optPBE-vdW run on Si4CGe3 (P3m1, #156), Sn_C, 1 of 4 replaced finished: density of states N(E) averaged over approximately EF ± 0.4 eV = 0.159 states/eV per atom
DFT (r2SCAN) run on tetragonal Ag2CdI4 (I-42m, #121), (101) surface, 5.7-Å-thick slab finished: EA = 3.29 eV
HSE06+D3 run on Bi3SbSe2Te4 (Pm, #6) finished: mixing energy relative to Sb2SeTe2 and Bi2SeTe2 in the R-3m structure = 1.710 meV per atom
DFT (r2SCAN) run on NiCuC4N4, neutral V_C in a sheet, 20-atom supercell (remark: doubtful) finished: EA = 6.18 eV
hybrid DFT (HSE06) run on BaSr2Mn2Si4O14 (C2, #5), neutral V_Mn (4-fold site), 46-atom supercell finished: calculated width of the largest electronic gap close to EF = 2.334 eV, calculated occupied-unoccupied gap = 2.334 eV, M_tot per cell = 9 μB, largest atomic spin magnetic moment = 3.444 μB
DFT (r2SCAN) run on TaMoS3Se (Pmc21), sheet, 1 layer (remark: doubtful: it includes the strain energy of another functional's geometry) finished: E_form = -1.02 eV per atom
HSEsol run on KTlAu2I4 (I222, #23) finished: calculated band-gap energy = 3.44 eV
EV93 run on K2CdSiTe4 (I-42m, #121), (100) surface, 12.7-Å-thick slab finished: ionisation energy = 4.99 eV
PET-OMat-S (machine-learned potential) run on BaRhPtIn2 (P4/nmm, #129) finished: E_form = -0.56 eV per atom
DFT (r2SCAN) run on Mg2Ir3Zn3 (Amm2, #38), (010) surface, 5.9-Å-thick slab finished: density of states N(E) averaged over approximately EF ± 0.2 eV = 0.728 states/eV per atom
N12 run on Zr4FeGa (P4/mcc, #124), (110) surface, 4.6-Å-thick slab finished: density of states N(E) averaged over approximately EF ± 0.2 eV = 1.338 states/eV per atom
DFT (r2SCAN) run on ordered Hf0.5Ti0.5Te2 (Imma, #74), (110) surface, 11.0-Å-thick slab finished: surface energy = 0.36 J/m2
DFT (PBEsol) run on In4Sn4BiSb3 (P-43m, #215) finished: highest phonon frequency at q = 0 for the cell used in the calculation = 112.5 cm⁻¹
PBE0 run on Ba4Bi2S (C2/m, #12), neutral S_i, 28-atom supercell finished: calculated width of the largest electronic gap close to EF = 1.382 eV, calculated occupied-unoccupied gap = 1.382 eV
DFT (PBEsol) run on SrCaMg2Hg4Al4 (C2/m) finished: E_form = -0.30 eV per atom
hybrid DFT (HSE06) run on NaLuPd6O8 (Pm-3, #200), neutral Na_Pd, 32-atom supercell (remark: doubtful) finished: M_tot per cell = 0.000 μB, largest atomic spin magnetic moment = 0.000 μB